Q: What does r2SCAN give for Al₂MnW (P4mm)?
A: The imaginary part of the interband dielectric function at 0.5 eV is 0.18, the imaginary part of the interband dielectric function at 0.75 eV is 0.60, the imaginary part of the interband dielectric function at 1 eV is 3.5, the imaginary part of the interband dielectric function at 1.25 eV is 7.6, the imaginary part of the interband dielectric function at 1.5 eV is 23 and the imaginary part of the interband dielectric function at 2 eV is 25.

Q: What does r2SCAN give for Pt₅Pd₂La₅ (C2/m)?
A: The imaginary part of the interband dielectric function at 0.5 eV is 79, the imaginary part of the interband dielectric function at 0.75 eV is 41, the imaginary part of the interband dielectric function at 1 eV is 23, the imaginary part of the interband dielectric function at 1.25 eV is 17, the imaginary part of the interband dielectric function at 1.5 eV is 14 and the imaginary part of the interband dielectric function at 2 eV is 15.

Q: What does r2SCAN give for WV₂Ti (F4̄3m)?
A: The imaginary part of the interband dielectric function at 0.5 eV is 75, the imaginary part of the interband dielectric function at 0.75 eV is 61, the imaginary part of the interband dielectric function at 1 eV is 61, the imaginary part of the interband dielectric function at 1.25 eV is 37, the imaginary part of the interband dielectric function at 1.5 eV is 23 and the imaginary part of the interband dielectric function at 2 eV is 23.

Task: estimate the r2SCAN result for Mg₅SrGe₂ (Immm).
Answer: imaginary part of the interband dielectric function at 0.5 eV 18, imaginary part of the interband dielectric function at 0.75 eV 25, imaginary part of the interband dielectric function at 1 eV 26, imaginary part of the interband dielectric function at 1.25 eV 22, imaginary part of the interband dielectric function at 1.5 eV 18 and imaginary part of the interband dielectric function at 2 eV 24

Task: estimate the r2SCAN result for RhPdCu6 (P4/mmm).
Answer: imaginary part of the interband dielectric function at 0.5 eV 65, imaginary part of the interband dielectric function at 0.75 eV 32, imaginary part of the interband dielectric function at 1 eV 28, imaginary part of the interband dielectric function at 1.25 eV 25, imaginary part of the interband dielectric function at 1.5 eV 24 and imaginary part of the interband dielectric function at 2 eV 18

Task: estimate the r2SCAN result for Tb3Ru2Ge3 (Cmcm).
Answer: imaginary part of the interband dielectric function at 0.5 eV 18, imaginary part of the interband dielectric function at 0.75 eV 28, imaginary part of the interband dielectric function at 1 eV 32, imaginary part of the interband dielectric function at 1.25 eV 26, imaginary part of the interband dielectric function at 1.5 eV 22 and imaginary part of the interband dielectric function at 2 eV 14

Q: What does r2SCAN give for RhMnTi₂ (P4/mmm)?
A: The imaginary part of the interband dielectric function at 3 eV is 25 and the imaginary part of the interband dielectric function at 5 eV is 12.

Q: What does r2SCAN give for ZnAuV₄C₂ (P6̄m2)?
A: The imaginary part of the interband dielectric function at 0.5 eV is 71, the imaginary part of the interband dielectric function at 0.75 eV is 55, the imaginary part of the interband dielectric function at 1 eV is 45, the imaginary part of the interband dielectric function at 1.25 eV is 33, the imaginary part of the interband dielectric function at 1.5 eV is 30 and the imaginary part of the interband dielectric function at 2 eV is 30.

Q: What does r2SCAN give for AgIr₂Mg₈ (C2/m)?
A: The imaginary part of the interband dielectric function at 3 eV is 11 and the imaginary part of the interband dielectric function at 5 eV is 3.7.

Task: estimate the r2SCAN result for Ti2FeAl2 (I41/amd).
Answer: imaginary part of the interband dielectric function at 3 eV 18 and imaginary part of the interband dielectric function at 5 eV 6.2

Task: estimate the r2SCAN result for Nb₂TiSb (Ama2).
Answer: imaginary part of the interband dielectric function at 0.5 eV 80, imaginary part of the interband dielectric function at 0.75 eV 43, imaginary part of the interband dielectric function at 1 eV 37, imaginary part of the interband dielectric function at 1.25 eV 35, imaginary part of the interband dielectric function at 1.5 eV 34 and imaginary part of the interband dielectric function at 2 eV 26

Q: What does r2SCAN give for Pt₅Mg₂Li (I4/mmm)?
A: The imaginary part of the interband dielectric function at 3 eV is 12 and the imaginary part of the interband dielectric function at 5 eV is 5.6.

Q: What does r2SCAN give for MoNb₄Si₃ (I4/mcm)?
A: The imaginary part of the interband dielectric function at 3 eV is 17 and the imaginary part of the interband dielectric function at 5 eV is 12.

Q: What does r2SCAN+rVV10 give for Y6PdTe5 (C2/m)?
A: The imaginary part of the interband dielectric function at 0.5 eV is 38, the imaginary part of the interband dielectric function at 0.75 eV is 27, the imaginary part of the interband dielectric function at 1 eV is 21, the imaginary part of the interband dielectric function at 1.25 eV is 14, the imaginary part of the interband dielectric function at 1.5 eV is 10 and the imaginary part of the interband dielectric function at 2 eV is 5.6.

Q: What does r2SCAN give for NiCa (Cmcm)?
A: The imaginary part of the interband dielectric function at 3 eV is 9.9 and the imaginary part of the interband dielectric function at 5 eV is 3.0.

Task: estimate the r2SCAN result for Ir2CuSn4 (R-3m).
Answer: imaginary part of the interband dielectric function at 3 eV 12 and imaginary part of the interband dielectric function at 5 eV 9.7

Q: What does r2SCAN give for MoVNb₄ (P3̄m1)?
A: The imaginary part of the interband dielectric function at 3 eV is 19 and the imaginary part of the interband dielectric function at 5 eV is 17.

Task: estimate the r2SCAN result for Pd₂YGe₂ (I4/mmm).
Answer: imaginary part of the interband dielectric function at 0.5 eV 36, imaginary part of the interband dielectric function at 0.75 eV 33, imaginary part of the interband dielectric function at 1 eV 24, imaginary part of the interband dielectric function at 1.25 eV 18, imaginary part of the interband dielectric function at 1.5 eV 13 and imaginary part of the interband dielectric function at 2 eV 9.3

Q: What does r2SCAN give for Mo₃Zr₂Si₄ (P2₁/c)?
A: The imaginary part of the interband dielectric function at 0.5 eV is 87, the imaginary part of the interband dielectric function at 0.75 eV is 53, the imaginary part of the interband dielectric function at 1 eV is 40, the imaginary part of the interband dielectric function at 1.25 eV is 30, the imaginary part of the interband dielectric function at 1.5 eV is 27 and the imaginary part of the interband dielectric function at 2 eV is 19.

Task: estimate the r2SCAN result for Ru₃CoMn₄ (P4/mmm).
Answer: imaginary part of the interband dielectric function at 0.5 eV 91, imaginary part of the interband dielectric function at 0.75 eV 58, imaginary part of the interband dielectric function at 1 eV 47, imaginary part of the interband dielectric function at 1.25 eV 35, imaginary part of the interband dielectric function at 1.5 eV 27 and imaginary part of the interband dielectric function at 2 eV 24

Task: estimate the r2SCAN+rVV10 result for BiTl₂SbSe₄ (Imma).
Answer: imaginary part of the interband dielectric function at 0.5 eV 2.6, imaginary part of the interband dielectric function at 0.75 eV 4.0, imaginary part of the interband dielectric function at 1 eV 5.9, imaginary part of the interband dielectric function at 1.25 eV 10, imaginary part of the interband dielectric function at 1.5 eV 14 and imaginary part of the interband dielectric function at 2 eV 25

Task: estimate the r2SCAN result for Zr3PN (Cmcm).
Answer: imaginary part of the interband dielectric function at 0.5 eV 44, imaginary part of the interband dielectric function at 0.75 eV 44, imaginary part of the interband dielectric function at 1 eV 42, imaginary part of the interband dielectric function at 1.25 eV 32, imaginary part of the interband dielectric function at 1.5 eV 28 and imaginary part of the interband dielectric function at 2 eV 20

Task: estimate the r2SCAN result for Ga₄Cu₄Sc₃ (Immm).
Answer: imaginary part of the interband dielectric function at 3 eV 8.7 and imaginary part of the interband dielectric function at 5 eV 9.5

Q: What does r2SCAN give for V2C (P-3m1)?
A: The imaginary part of the interband dielectric function at 3 eV is 17 and the imaginary part of the interband dielectric function at 5 eV is 7.7.